Simulation summary

When an O atom (bonded to 4 Zn; to 1 In and 3 Zn without the defect; 2.85 Å from the defect) at interstitial H (charge -1; as a hydroxyl; nearest metals Zn at 2.4 Å, Zn at 2.6 Å, Zn at 2.7 Å, Zn at 2.7 Å and Zn at 2.9 Å) in amorphous In-Zn oxide (In:Zn = 1:1) is calculated with r²SCAN (remark: such values missed their lab check; a learned potential made the glass; it may ionize in a larger cell; metals trap two of the electrons, and in HSE06 such forms are almost never as stable as charge +1; includes a lasting rearrangement of the glass), the quadrupole coupling C_Q of ¹⁷O is 1.91 MHz and the field-gradient asymmetry η is 0.81.
We ran DD-r2SCAN on As on Si's site in alpha-quartz SiO2 (P3221) (net spin 0 μB at charge +1 and 1 μB at charge 0) (remark: one charge is never the lowest (negative U); such barriers missed their lab check, and real ones can be far lower) and found that its classical capture barrier from the configuration-coordinate curves (hole capture at charge 0) is 1.67 eV and its Marcus capture barrier (hole capture at charge 0) is 0.85 eV.
We ran ωB97M-V//ωB97X-D3(BJ) on SnF₂(OH)⁺ → SnF(OH)⁺ + F (gas phase) (remark: not checked against measurements) and found that its dissociation energy at 0 K is 3.52 eV.
We ran optB88-vdW//rev-vdW-DF2 on the reaction Al(N(CH3)3)* → Al* + N(CH3)3* on Al/Co-terminated CoAl(110) (remark: the same calculation in rev-vdW-DF2 missed its lab check) and found that its activation barrier from the adsorbed reactant is 0.99 eV.
When Hf₀.₅Zr₀.₅O₂ in the antipolar orthorhombic phase, space group Pbca (No. 61) (on a (111) polar-phase template at +3% epitaxial strain, in its own energetically favored orientation, one Hf₁₆Zr₁₆O₆₄ quasirandom configuration) is calculated with r2SCAN+rVV10, the effective coordination number of Hf is 6.8, the mean bond length of Hf is 2.156 Å, the effective coordination number of Zr is 6.8, the mean bond length of Zr is 2.168 Å, the effective coordination number of O is 3.4 and the mean bond length of O is 2.161 Å.
When *ZnCl₂ → *ZnCl + *Cl over Co(0001) is calculated with harmonic transition-state theory on r2SCAN+rVV10//rev-vdW-DF2 (remark: the same calculation in rev-vdW-DF2 missed its lab check on barriers; the saddle is mainly another motion than the bond's breaking; further bonds break past the saddle), the log10 of the forward rate constant in s⁻¹ (200 °C) is 12.2, the log10 of the forward rate constant in s⁻¹ (300 °C) is 12.2, the log10 of the forward rate constant in s⁻¹ (400 °C) is 12.2, the log10 of the backward rate constant in s⁻¹ (300 °C, per site at unit coverages) is 5.7 and the log10 of the reaction probability per collision from the gas (300 °C) is 0.0.
We ran r2SCAN+rVV10 on a surface Ti atom (bonded to H and 8 Si, and to C of the adsorbate; level with the adsorbate-free surface's top heavy atom) beside intact adsorbed AlEt3 on bare C54-TiSi2(001) (coverage 0.64 per nm²) (remark: the thin slab distorts; the surface is metastable, as it has a lower form) and found that its bond length Ti-H is 2.18 Å, its shortest bond length Ti-Si is 2.55 Å, its longest bond length Ti-Si is 2.90 Å and its bond length Ti-C (to the adsorbate) is 2.64 Å.
When the initial uptake of bis(ethylcyclopentadienyl)ruthenium after the inhibitor 3-hexyne (100 Pa; a full layer wherever it stays) on bare W(110) surface versus a methylated amorphous SiO₂ surface used to model SiOCH, with 2.8 Si-CH₃ and 1.4 OH per nm² (under 10 Pa of precursor) is calculated with transition-state theory on rev-vdW-DF2//r2SCAN+rVV10 (no better than guessing on published processes) (remark: this method missed its lab check on sticking probabilities; first steps on ideal surfaces, not a film's selectivity; one patch of a glass that a learned potential made; the limits are for a further step that takes 1 s or no time; the slab may have a lower form; this approach missed its lab check on selectivity; uptake on SiOCH may be too high; uptake on W(110) is rough), the lower limit of log10 of the uptake rate on W(110) over that on SiOCH (150 °C) is -0.4 and the upper limit of log10 of the uptake rate on W(110) over that on SiOCH (150 °C) is 2.6.
When LaPd₂Ga (Pnma, orthorhombic) (crystal structure from r²SCAN, lattice constants ordered c < b < a) is calculated with r2SCAN+SOC + Boltzmann transport with a constant mean free path (remark: the same calculation in r2SCAN missed its lab check), the apparent carrier density from the size of the mean Hall coefficient at 295 K is 3.55 ×10²² cm⁻³ and the Hall mobility at 295 K per nm of mean free path is 0.695 cm²/(V s).
We ran r2SCAN+rVV10 on the reaction NH2* + benzotriazole → C6H4N3* + NH3 on amorphous Si₃N₄ with surface densities of 4.3 NH₂ and 4.3 NH per nm² (lateral cell area: 1.16 nm²) (remark: not checked against measurements; its edge-sharing tetrahedra may be unusually reactive; one patch of a glass that a learned potential made; the slab has a lower form) and found that its reaction energy (from the separated reactants to the adsorbed products) is -0.74 eV, its reaction energy (from the separated reactants to the separated products) is -0.21 eV and its desorption energy of the gaseous product is 0.53 eV.
When an isolated 3.04 nm thick (110) slab of elemental tantalum (Im3̄m, cubic) (at 300 K, for charge transport in the [001] direction in a slab of 13 atomic planes) is calculated with r²SCAN (remark: not checked against measurements; a lower magnetic state may have been missed), the ballistic conductance per width (Fermi level shifted by -0.2 eV) is 70.4 G₀/nm, the ballistic conductance per width (Fermi level shifted by -0.1 eV) is 67.4 G₀/nm, the ballistic conductance per width (Fermi level shifted by +0.1 eV) is 61.8 G₀/nm and the ballistic conductance per width (Fermi level shifted by +0.2 eV) is 57.7 G₀/nm.
We ran DD-RSH-CAM on Si on In's site in zinc-blende InAs (F-43m) (remark: this method missed its lab check) and found that its highest stable charge is 1 e and its lowest stable charge is 0.00 e.
We ran HSE06 on r2SCAN geometries on an O atom (bonded to 2 In and 1 Zn at 2.00 to 2.18 Å) in low-density a-InGaZnO₄ (ρ = 5.24 g/cm³) (no defects, quench #2) (remark: such values missed their lab check; a learned potential made the glass) and found that its quadrupole coupling C_Q of ¹⁷O is 6.01 MHz.
When an O atom (of a hydroxyl; neighbours Ga at 1.91 Å (which has 4 O), Zn at 1.92 Å (4 O); H at 0.988 Å; 0.99 Å from the defect) at interstitial H (charge +1; as a hydroxyl; nearest metals Zn at 2.2 Å, Ga at 2.5 Å, Ga at 2.8 Å, Zn at 2.8 Å and In at 3.0 Å) in amorphous mixed oxide of indium, gallium and zinc in the atomic proportions 3:1:2 is calculated with HSE06 ΔSCF on r2SCAN geometries (remark: a learned potential made the glass; without the cell's charged background, about 0.2 eV higher per unit of positive charge), the core-level O 1s binding-energy shift (relative to its element's mean in the defect-free film) is 1.70 eV.
We ran ωB97M-V//PBE0-D3(BJ) on the gas-phase reaction TiCp2Me2 + NH3 → TiCpMe2(NH2) + CpH (remark: not checked against measurements) and found that its reaction enthalpy at 298 K is 69.1 kJ/mol, its Gibbs energy of reaction at 298 K and 1 bar is 52 kJ/mol, its Gibbs energy of reaction at 500 K and 1 bar is 39 kJ/mol and its Gibbs energy of reaction at 700 K and 1 bar is 27 kJ/mol.
We ran HSE on Ta on Zr's site beside an adatom of H in free-standing monolayer 1T-ZrS2 and found that its most stable charge with Fermi level in mid gap is 2 e, its highest stable charge is 2 e and its lowest stable charge is 0.00 e.
We ran ωB97M-V/SMD//B3LYP-D4 on the fourth transition state in the aqueous cleavage of the Si-N bond of Si(NH2)3-N(CH3)SiH3 (a cluster model of SiCN) by H3PO4 (3 further explicit waters, etchant at 1 mol/L, associative path; at this point: Si-N breaks) and found that its Si-N Wiberg bond order (bond to the leaving group) is 0.07, its intrinsic atomic orbital charge on the central Si is 1.81 e and its intrinsic atomic orbital charge on the leaving N is -0.85 e.
When a substitutional Rh impurity at the Hf site in monoclinic hafnium(IV) oxide (N↑ − N↓ equivalent to 2 μB at q = +1 and 1 μB at q = 0) is calculated with r²SCAN (remark: the spin is unsure; such values missed their lab check), the relaxation energy (charge +1, from the geometry of charge 0) is 0.60 eV, the Huang Rhys factor (charge +1, from the geometry of charge 0) is 14, the effective phonon energy (charge +1, along the +1/0 configuration coordinate) is 30 meV, the relaxation energy (charge 0, from the geometry of charge +1) is 0.66 eV, the Huang Rhys factor (charge 0, from the geometry of charge +1) is 15 and the effective phonon energy (charge 0, along the +1/0 configuration coordinate) is 31 meV.
When bis(ethylcyclopentadienyl)ruthenium adsorbed on a full inhibitor layer of 3-hexyne (bound by hexyne → C6H9* + ½ H2; 2.7 per nm²) on bare copper(111) (lateral cell area: 1.48 nm²) is calculated with transition-state theory on rev-vdW-DF2//r2SCAN+rVV10 (remark: not checked against measurements; with estimated vibrations), the log10 of the rate constant of molecular desorption in s⁻¹ (150 °C) is 12.8.
When a missing Al atom paired with a substitutional Cl impurity at the O site in sapphire (aluminum(III) oxide) (charge -2, atom: Al with 5 O at 1.77 to 2.08 Å and 1 Cl at 2.25 Å, 2.2 Å from the defect) is calculated with HSE06 ΔSCF on r2SCAN geometries (remark: such values missed their lab check, which had only other elements), the core-level Al 2p binding-energy shift (relative to the perfect crystal) is -0.75 eV.
When an isolated 1.09 nm thick (110) slab of iridium (Fm3̄m, cubic) (at 300 K, for charge transport in the [001] direction in a slab of 8 atomic planes) is calculated with PBEsol + non-self-consistent spin-orbit coupling on rescaled r2SCAN geometries (remark: not checked against measurements; a lower magnetic state may have been missed; functionals differ widely on its moments), the ballistic conductance per width (Fermi level shifted by -0.2 eV) is 14.1 G₀/nm, the ballistic conductance per width (Fermi level shifted by -0.1 eV) is 15.3 G₀/nm, the ballistic conductance per width (Fermi level shifted by +0.1 eV) is 14.1 G₀/nm and the ballistic conductance per width (Fermi level shifted by +0.2 eV) is 14.6 G₀/nm.
When the gas-phase dissociative ionization e⁻ + GaMeCl → GaMe + Cl⁺ + 2 e⁻ is calculated with ωB97M-V//ωB97X-D3(BJ) (remark: not checked against measurements), the thermochemical threshold energy at 0 K is 15.87 eV.
When a missing Si atom in cobalt disilicide (Fm3̄m, cubic) is calculated with r²SCAN (remark: not checked against measurements), the migration volume is 2.9 Å³ and the magnitude of the saddle's imaginary frequency is 5.2 THz.
We ran r2SCAN+rVV10 on single bismuth adatom on suspended monolayer MoS₂ (1H polytype) without defects (remark: this method missed its lab check) and found that its binding energy (at its deepest site, against the free atom, positive if bound) is 0.32 eV, its energy relative to the free atom (at the transition state for passing through) is 7.34 eV, its energy relative to bulk Bi (at its deepest site) is 2.22 eV and its energy relative to bulk Bi (at the transition state for passing through) is 9.88 eV.